Relaxed structures from a DFT study of the etch step (*N)2(*NH)SiH + HF(g) + H2O(g) → (*N)2SiHF···*NH2 + H2O(g) (HF adding across the Si-N back bond (to *NH), with H2O as the proton's relay) on β-Si3N4(0001) with 6.0 NH2 and 6.0 NH per nm²

They can include metastable forms, forms that only their symmetry keeps from distorting, and reference structures, such as a clean host or a free molecule. Many lattices were held, and may come from another functional. Learned potentials proposed many of the starting structures, and made any amorphous part.

A slab (44 H, 68 N and 45 Si atoms), relaxed in r2SCAN+rVV10 with the first 60 atoms held:
157
Lattice="13.1581 0 0 -6.5791 11.3953 0 0 0 25" pbc="T T F"
H 10.907 0.976 6
H 6.859 1.361 6
H 1.971 1.461 6
H 4.328 4.775 6
H 0.28 5.159 6
H 8.55 5.26 6
H -2.251 8.573 6
H 6.859 8.958 6
H 1.971 9.058 6
H 4.546 1.866 6.36
H -0.657 2.727 6.36
H 9.269 3.005 6.359
H -2.033 5.664 6.36
H 5.922 6.525 6.36
H 2.689 6.803 6.359
H 4.546 9.463 6.36
H -0.657 10.323 6.36
H -3.89 10.602 6.359
N 8.772 0 7.197
Si 10.487 0.212 7.197
Si 7.731 1.379 7.197
Si 1.52 2.207 7.197
N -0.203 2.392 7.197
N 4.609 2.426 7.197
N 8.752 2.779 7.197
N 2.193 3.798 7.197
Si 3.908 4.011 7.197
Si 1.152 5.177 7.197
Si 8.099 6.006 7.197
N -1.97 6.225 7.197
N 6.376 6.191 7.197
N 2.173 6.577 7.197
N -4.386 7.597 7.197
Si -2.672 7.809 7.197
Si 7.731 8.975 7.197
Si 1.52 9.804 7.197
N -0.203 9.989 7.197
N 4.609 10.023 7.197
N -4.406 10.375 7.197
N 4.386 0 8.649
N 10.985 1.02 8.649
N 1.97 1.372 8.649
N 6.783 1.406 8.649
Si 5.059 1.591 8.649
Si -1.152 2.42 8.649
Si 9.251 3.586 8.649
N -2.193 3.799 8.649
N 4.406 4.818 8.649
N 0.203 5.205 8.649
N 8.549 5.171 8.649
Si -1.52 5.389 8.649
Si 5.427 6.218 8.649
Si 2.672 7.384 8.649
N 4.386 7.597 8.649
N -2.173 8.617 8.649
N 1.97 8.969 8.649
N 6.782 9.003 8.649
Si 5.059 9.188 8.649
Si -1.152 10.017 8.649
Si -3.908 11.183 8.649
N 8.773 0 10.131
Si 10.495 0.2 10.103
Si 7.74 1.39 10.101
Si 1.506 2.214 10.09
N -0.219 2.392 10.096
N 4.618 2.414 10.095
N 8.761 2.793 10.096
N 2.193 3.803 10.126
Si 3.913 4 10.102
Si 1.158 5.192 10.101
Si 8.085 6.005 10.102
N -1.962 6.21 10.095
N 6.359 6.187 10.095
N 2.181 6.592 10.095
N 8.772 7.595 10.129
Si -2.666 7.797 10.102
Si 7.738 8.985 10.102
Si 1.506 9.805 10.102
N -0.219 9.99 10.095
N 4.618 10.009 10.094
N -4.397 10.385 10.094
N 1.966 1.381 11.526
N 10.992 1.001 11.558
N 6.794 1.418 11.555
Si 5.074 1.582 11.551
Si -1.156 2.403 11.564
Si 9.25 3.603 11.557
N 4.411 4.797 11.56
N 0.215 5.216 11.555
N 8.536 5.176 11.556
Si -1.505 5.386 11.558
Si 5.417 6.204 11.558
Si 2.667 7.4 11.556
N 4.386 7.595 11.648
N -2.171 8.602 11.554
N 1.951 8.972 11.556
N 6.796 9.015 11.555
Si 5.077 9.183 11.556
Si -1.165 10.004 11.555
Si -3.915 11.198 11.553
N -2.194 11.394 11.65
N -2.187 3.795 11.656
N 4.557 2.451 12.934
N 8.751 2.727 12.938
N 6.423 6.218 12.939
N -2.018 6.258 12.935
N 2.172 6.521 12.937
N -0.158 10.014 12.936
N 4.56 10.048 12.936
N -4.43 10.352 12.942
Si 10.475 0.224 13.02
Si 7.725 1.363 13.016
Si 1.553 2.196 12.993
N -0.147 2.401 12.952
Si 3.893 4.026 13.024
Si 1.143 5.158 13.018
Si 8.12 6.016 13.017
Si -2.684 7.832 13.02
Si 7.721 8.975 13.024
Si 1.536 9.804 13.018
N 2.192 3.794 13.177
N -4.388 7.608 13.179
N 2.19 11.394 13.183
H 9.51 2.678 13.619
H -0.47 3.101 13.622
H -2.433 5.626 13.622
H 2.927 6.48 13.623
H 6.09 6.91 13.614
H 4.152 9.412 13.623
H -0.51 10.675 13.628
H 4.3 1.817 13.684
H -3.73 10.378 13.681
H 2.006 1.39 14.151
N 10.906 1.129 14.428
N 6.73 1.313 14.435
N 4.338 4.917 14.431
N 0.139 5.08 14.42
N 8.685 5.184 14.423
N -2.238 8.724 14.431
N 6.714 8.885 14.426
N 2.093 8.973 14.426
H 11.886 1.334 14.569
H 6.149 2.121 14.613
H 8.379 4.23 14.554
H 5.313 5.15 14.559
H -0.529 5.824 14.565
H 1.78 8.022 14.567
H -1.254 8.904 14.578
H 6.069 9.652 14.566
H 10.468 0.809 15.281
H 7.239 1.052 15.27
H 3.899 4.617 15.291
H 0.619 4.83 15.274
H 8.621 5.717 15.281
H -2.685 8.409 15.282
H 7.224 8.685 15.278
H 2.048 9.511 15.282
